DFT results

Within LDA (VWN), a 2D form of Mn$_{2}$GeI$_{6}$ (space group No. 162) (1 layer) (remark: not the ground state) is found to have a magnetic moment of 1.11 μB per atom.
Y6ZrO12 (space group R-3) was studied in HISS, where its density of states within about 0.4 eV of the Fermi level equals 0.594 states/eV per atom.
SbSeO (space group No. 5) was studied in rVV10, where its electron effective mass equals 0.41 electron masses.
Within DFT-PBEsol, the Y$_{4}$Ag$_{2}$InGa (11$\bar{2}$0) surface (space group No. 166) (5.1 Å film) is found to have a density of states within about 0.2 eV of the Fermi level of 1.031 states/eV per atom.
Within DFT-PBEsol, Tl$_{Te}$ (q = 0) (8-fold site) in Tl$_{5}$Te$_{3}$ (space group No. 140) (32-atom cell) is found to have a density of states within about 0.4 eV of the Fermi level of 0.251 states/eV per atom.
Pt$_{4}$Ni$_{3}$Ga (space group No. 139) was studied in DFT-r2SCAN, where its magnetic moment equals 0.44 μB per atom.
Within RS-DDH, P$_{O}$ (site 1 of 5) in beta-magnesium molybdate (space group No. 12) (1 in 32) is found to have a calculated gap between filled and empty levels of 2.856 eV, a net spin moment of the cell of 1 μB and a largest spin moment on one atom of 0.419 μB.
Within HISS, the (010) surface of SnGeSeTe (space group R3m) (10.4 Å film) is found to have a calculated band gap of 0.69 eV.
Ni$_{8}$Si$_{7}$Ge (space group No. 146) was studied in OFR2 (remark: doubtful: it includes the strain energy of another functional's geometry), where its energy of mixing from NiSi and NiGe in the P213 structure equals 8.247 meV/atom.
Within DFT-r2SCAN, Sb$_{As}$ in neptunium arsenide (space group No. 225) (1 in 16) is found to have a density of states within about 0.4 eV of the Fermi level of 1.035 states/eV per atom, a spin polarisation near the Fermi level of 85.93 %, a net spin moment of the cell of 62.92 μB and a largest spin moment on one atom of 3.699 μB.
Within r2SCAN+rVV10, P$_{Te}$ (next to 3 Mn and 1 Pd) in MnPdTe$_{2}$ (space group No. 160) (1 in 14) is found to have a density of states within about 0.4 eV of the Fermi level of 0.472 states/eV per atom, a spin polarisation near the Fermi level of 22.87 %, a net spin moment of the cell of 25.51 μB and a largest spin moment on one atom of 4.156 μB.
the ScZrRuGa (110) surface (space group No. 99) (11.5 Å film) was studied in DFT-r2SCAN, where its density of states within about 0.2 eV of the Fermi level equals 0.618 states/eV per atom.
B$_{S}$ (q = 0) (site 1 of 3) in Ag$_{2}$SbBS$_{4}$ (space group No. 31) (32-atom cell) was studied in GAM, where its net spin moment of the cell equals 1 μB and its largest spin moment on one atom equals 0.188 μB.
La$_{3}$Ni$_{3}$Au$_{3}$Sn$_{5}$Sb (space group No. 1) (close pair) was studied in BLYP, where its density of states within about 0.4 eV of the Fermi level equals 0.437 states/eV per atom.
Y$_{2}$FeIrGa$_{4}$ (space group No. 38) was studied in DFT-r2SCAN (remark: not the ground state), where its formation energy equals -0.63 eV per atom.
RuRhPt2Al4 (space group P4mm) was studied in mBEEF (remark: doubtful: it includes the strain energy of another functional's geometry), where its formation energy equals -1.14 eV per atom.
Within DFT-PBEsol, O$_{i}$ (q = 0) in Cu$_{4}$BiP$_{10}$ (space group No. 160) (30-atom cell, from the pure elements) is found to have a formation energy of -1.82 eV.
A 2D form of PtOF$_{2}$ (space group No. 29) (1 layer) was studied in HSE06+D3, where its mean distance to the nearest neighbour equals 1.930 Å, its height between the outermost atoms equals 5.727 Å, its lattice constant a equals 4.900 Å and its lattice constant b equals 4.948 Å.
As measured, CaF2 (Fm-3m) has a surface energy of 0.45 J/m² (298 K). Within DFT-r2SCAN, the cubic calcium fluoride (311) surface (11.4 Å film) is found to have a surface energy of 1.13 J/m².
A 2D form of NbWSnS$_{6}$ (space group No. 8) (2 layers) was studied in r2SCAN+D3(BJ)-ATM, where its work function equals 5.88 eV.
Within DFT-r2SCAN, Pb2Ta15O32 (space group R-3) is found to have a volume of 12.8 Å³ per atom.
Within DFT-r2SCAN, the LaMoO$_{4}$ (010) surface (space group No. 15) (5.7 Å film) is found to have a magnetic moment of 0.17 μB per atom.
Within BEEF-vdW, YPdZnGe$_{2}$ (space group No. 119) is found to have a density of states within about 0.4 eV of the Fermi level of 0.249 states/eV per atom.
Sn substituting for Pd in TaPd2 (space group Immm) (1 in 18) was studied in DFT-r2SCAN, where its density of states within about 0.4 eV of the Fermi level equals 0.508 states/eV per atom.
Lu$_{5}$Sc$_{3}$C$_{6}$ (space group No. 1) was studied in DFT-r2SCAN, where its calculated band gap equals 0.71 eV.
Within HSE06+D3(BJ), Sn$_{Se}$ (q = 0) (site 2 of 3) in TaSn$_{4}$S$_{7}$Se$_{3}$ (space group No. 156) (45-atom cell) is found to have a density of states within about 0.4 eV of the Fermi level of 0.174 states/eV per atom.
Si substituting for O in cubic antiperovskite Ca3GeO (space group Pm-3m) (1 in 8) was studied in N12 (remark: doubtful: the moment doesn't fit the electron count, so bands are partly filled on this k-mesh), where its net spin moment of the cell equals 0.548 μB and its largest spin moment on one atom equals 0.072 μB.
A 2D form of Nb$_{3}$Se$_{2}$ (space group No. 139) (1 layer) was studied in optB88-vdW, where its cleavage energy equals 0.47 J/m².
Within MGGAC, Ta$_{2}$Se (space group No. 129) is found to have a density of states within about 0.4 eV of the Fermi level of 0.542 states/eV per atom.
The (110) surface of TaCoNiAl (space group F-43m) (8.3 Å film) was studied in HISS (remark: doubtful: it includes the strain energy of another functional's geometry), where its surface energy equals 2.20 J/m².
Pt$_{2}$Ni$_{3}$Cu$_{5}$ (space group No. 187) was studied in DFT (LDA), where its density of states within about 0.4 eV of the Fermi level equals 0.990 states/eV per atom.
Within DFT-PBEsol, O$_{N}$ in Ti$_{2}$InN (space group No. 160) (1 in 7) (remark: doubtful: the average over energy may be far from the value at the Fermi level itself, and can even change the other way) is found to have a density of states within about 0.4 eV of the Fermi level of 0.530 states/eV per atom.